DFT results

| formula | system | method | remark | result |
|---|---|---|---|---|
| amorphous Ga-Zn oxide (Ga:Zn = 2:1) | O atom (bonded to 3 Ga; 2.68 Å from the defect) at interstitial H (charge -1; as a hydroxyl; nearest metals Ga at 2.5 Å, Zn at 2.5 Å, Ga at 2.5 Å, Ga at 2.7 Å and Ga at 2.8 Å) | r2SCAN | such values missed their lab check; a learned potential made the glass; metals trap two of the electrons | quadrupole coupling C_Q of ¹⁷O 5.90 MHz; field-gradient asymmetry η 0.24 |
| amorphous oxide with a metal composition of In:Ga:Zn = 2:3:1 | O atom (bonded to 3 Ga; 3.34 Å from the defect) at interstitial H (charge -1; as H on metal; nearest metals Ga at 1.6 Å, In at 1.9 Å, Ga at 2.9 Å, In at 3.3 Å and Ga at 3.4 Å) | HSE06 on r²SCAN geometries | such values missed their lab check; a learned potential made the glass; usually not the lowest form at this charge; includes a lasting rearrangement of the glass | quadrupole coupling C_Q of ¹⁷O 6.61 MHz |
| amorphous oxide with a metal composition of In:Ga:Zn = 5:1:3 | O atom (bonded to 1 In, 1 Ga and 2 Zn; to 1 Ga and 2 Zn without the defect; 2.74 Å from the defect) at an O vacancy holding one H (charge -1; as H on metal; the missing O was bonded to 2 In and 2 Zn; nearest metals In at 1.6 Å, In at 2.0 Å, Zn at 2.1 Å, Zn at 3.2 Å and Zn at 3.5 Å) | r2SCAN | such values missed their lab check; a learned potential made the glass; metals trap two of the electrons, and in HSE06 such forms are almost never as stable as charge +1 | quadrupole coupling C_Q of ¹⁷O 3.56 MHz; field-gradient asymmetry η 0.69 |
| amorphous oxide with a metal composition of In:Ga:Zn = 10:1:1 | O atom (bonded to 2 In and 1 Zn; 3.39 Å from the defect) at an O vacancy (charge 0; the missing O was bonded to 3 In and 1 Ga; nearest metals Ga at 1.5 Å, In at 2.2 Å, In at 2.2 Å, In at 2.8 Å and In at 3.6 Å) | LAK on r²SCAN geometries | such values missed their lab check; a learned potential made the glass; the structure isn't a minimum in HSE06; includes a lasting rearrangement of the glass | quadrupole coupling C_Q of ¹⁷O 3.39 MHz |
| amorphous indium gallium oxide with an atomic In:Ga ratio of 3:1 | O atom (bonded to 3 In and 1 Ga; 3.92 Å from the defect) at an O vacancy (charge 0; the missing O was bonded to 3 In and 1 Ga; nearest metals In at 1.8 Å, In at 2.0 Å, Ga at 2.1 Å, In at 2.7 Å and Ga at 3.7 Å) | HSE06 on r²SCAN geometries | such values missed their lab check; a learned potential made the glass; it may ionize in a larger cell | quadrupole coupling C_Q of ¹⁷O -2.24 MHz |
| amorphous oxide with a metal composition of In:Ga:Zn = 3:2:1 | O atom (of a hydroxyl; neighbours Ga at 1.93 Å (which has 4 O), In at 2.33 Å (6 O), In at 2.60 Å (6 O); H at 0.973 Å; 0.97 Å from the defect) at interstitial H (charge +1; as a hydroxyl; nearest metals Ga at 2.4 Å, Zn at 2.7 Å, In at 2.7 Å, Ga at 2.8 Å and In at 3.2 Å) | HSE06 on r²SCAN geometries | such values missed their lab check; a learned potential made the glass | quadrupole coupling C_Q of ¹⁷O -5.96 MHz; field-gradient asymmetry η 0.79 |
| amorphous indium gallium oxide with an atomic In:Ga ratio of 1:2 | O atom (bonded to 2 In and 2 Ga; 2.46 Å from the defect) at an O vacancy holding one H (charge -1; as H on metal; the missing O was bonded to 1 In and 2 Ga; nearest metals Ga at 1.6 Å, In at 1.7 Å, Ga at 2.1 Å, Ga at 3.2 Å and Ga at 3.8 Å) | r2SCAN | such values missed their lab check; a learned potential made the glass; metals trap two of the electrons, and in HSE06 such forms are almost never as stable as charge +1 | quadrupole coupling C_Q of ¹⁷O -2.66 MHz; field-gradient asymmetry η 0.61 |
| amorphous indium zinc oxide with an atomic In:Zn ratio of 1:2 | O atom (bonded to 2 In and 2 Zn; 2.63 Å from the defect) at an O vacancy holding two H (charge 0; as two H on metals; the missing O was bonded to 2 In and 2 Zn; nearest metals Zn at 1.9 Å, In at 2.4 Å, Zn at 2.6 Å, In at 2.8 Å and Zn at 3.0 Å) | r2SCAN | such values missed their lab check; a learned potential made the glass | quadrupole coupling C_Q of ¹⁷O -2.12 MHz; field-gradient asymmetry η 0.05 |